DFT results

formula & space group & system & theory & remark & result \\
\hline
Sn3Ge3Si & Imm2 & neutral Sn vacancy (site 2 of 6), 28-atom cell & DFT-r2SCAN & doubtful: a label or description may not fit the structure that was computed & average outward displacement of the defect's nearest neighbors -0.922 angstrom \\
InGaAl3Sb5 & R3m & (11-20) surface, 6.6 Å film & r²SCAN+SOC & doubtful: it includes the strain energy of another functional's geometry & E$_{surf}$ 0.6 J m-2 \\
TiVC & R3m & (11-20) surface, 4.5 Å film & DFT-r2SCAN & - & electronic DOS in a window of about ±0.2 eV centered on the Fermi energy 0.837 states/eV per atom \\
TiAuZnGa & P-1 & - & DFT-HSE06 & - & volume 16 Å³/atom \\
MgCdTe$_2$ & No. 123 & - & DFT-r2SCAN & doubtful & n at 193 nm 1.539 \\
In$_3$As$_2$Sb & No. 164 & neutral copper interstitial defect (Cu$_{\mathrm{i}}$), 24-site supercell & mBEEF & - & electronic DOS in a window of about ±0.4 eV centered on the Fermi energy 0.425 states/eV per atom \\
NiAl$_6$ & No. 148 & - & OFR2 & - & electronic DOS in a window of about ±0.4 eV centered on the Fermi energy 0.369 states/eV per atom \\
La$_8$PtGe$_5$ & No. 82 & aluminum substituting for germanium (Al$_{\mathrm{Ge}}$) (site 2 of 2), site fraction 1/10 & DFT-HSE06 & doubtful: it includes the strain energy of another functional's geometry & energy of substitution 1.8 eV \\